Task: estimate the HSE06 result for cubic Mg₃NF₃ [No. 221].
Answer: electronic contribution to the dielectric constant 2.59, RI 1.61, n_max − n_min 0.000, reflectivity below the band gap 0.054 and α_el 6.14 Å³ per formula unit